Calculated properties

ordered Ba0.5Sr0.5AgSn6 [No. 139] by TM (remark: doubtful: it includes the strain energy of another functional's geometry) -> energy of mixing from BaAgSn6 and SrAgSn6 in the P4/mmm structure 0.296 meV/atom